Within r²SCAN+DMFT at 600 K with a fixed double counting, paramagnetic, with an assumed rate for phonons, FeMnB2 (No. 38) is found to have a ρ (paramagnetic, DMFT, T = 600 K) of 88 micro-ohm cm.
Fe2Co3Ga (P-3m1) (j: 0.6, double counting: fixed, bands: r2scan, kelvin: 600) was studied in r²SCAN+DMFT at 600 K with J = 0.6 eV and a fixed double counting, paramagnetic, with an assumed rate for phonons, where its ρ (paramagnetic, DMFT, T = 600 K) equals 122 micro-ohm cm and its S(600 K) from paramagnetic DMFT equals -14.5 μV K⁻¹.
Within r²SCAN+DMFT at 600 K with J = 0.5 eV and a fixed double counting, paramagnetic, with an assumed rate for phonons, full-Heusler GaMnCo2 (j: 0.5, double counting: fixed, bands: r2scan, kelvin: 600) is found to have a ρ (paramagnetic, DMFT, T = 600 K) of 170 micro-ohm cm and a S(600 K) from paramagnetic DMFT of -16 μV K⁻¹.
Fe3Al (Fm-3m) (u: 2.5, j: 0.1, double counting: fixed, bands: r2scan, kelvin: 600) was studied in r²SCAN+DMFT at 600 K with U = 2.5 eV, J = 0.1 eV and a fixed double counting, paramagnetic, with an assumed rate for phonons (remark: with mostly assumed scattering), where its ρ (paramagnetic, DMFT, T = 600 K) equals 146 micro-ohm cm and its S(600 K) from paramagnetic DMFT equals 10.9 μV K⁻¹.
Within r²SCAN+DMFT at 600 K with a fixed double counting, paramagnetic, with an assumed rate for phonons, Ga4Fe3 (No. 12) is found to have a ρ (paramagnetic, DMFT, T = 600 K) of 205 micro-ohm cm and a S(600 K) from paramagnetic DMFT of -3 μV K⁻¹.